[MACE-MPA-0+D3(BJ) (machine-learned potential)] Al3B2P5 in Cm, No. 8, C at the P position (C_P) (next to 1 Al and 3 B), site fraction 1/15: energy of substitution = 1.83 eV